First-principles data

* amorphous SiO₂ with 4.1 OH/nm², tricarbonyl(trimethylenemethane)ruthenium adsorbed on a full inhibitor layer of octylphosphonic acid (bound by OctPO3H2 + OH* → PC8H18O3* + H2O; 4.1 per nm²), simulation cell cross-section 1.45 nm²: optB88-vdW//r²SCAN+rVV10 (remark: not checked against measurements; one patch of a glass that a learned potential made; the slab has a lower form) molecular adsorption energy (negative if bound) -0.78 eV
* amorphous HfO₂ with 6.7 OH/nm², reaction O-H* + HfCl4 → O-HfCl3* + HCl at a full inhibitor layer of 1,2,4-triazole (bound by triazole + OH* → C2H2N3* + H2O; 4.2 per nm²), simulation cell cross-section 1.19 nm²: r²SCAN+rVV10 (remark: not checked against measurements; from a constrained structure, not a true saddle; one patch of a glass that a learned potential made) ΔETS (vs. separated reactants) 1.35 eV, transition-state energy relative to the adsorbed state 2.75 eV, ΔE‡ shift of the TS level by the inhibitor (inhibited − uninhibited, best site on each) 2.99 eV